Li on Zn's site next to Na on Zn's site in wurtzite ZnO (space group P63mc) (charge -1, spin 1/2, about C1 symmetry, nucleus: Na with 4 O at 2.15 to 2.28 Å, part of the defect, 2.28 Å from the atom with the most spin) was studied in HSE06 hybrid DFT (remark: the isotropic part lacks core polarization), where its A(²³Na) principal component of smallest magnitude equals -5.89 MHz, its A(²³Na) principal component of intermediate magnitude equals -5.95 MHz and its principal component of the sodium-23 hyperfine interaction with the greatest magnitude equals 13.6 MHz.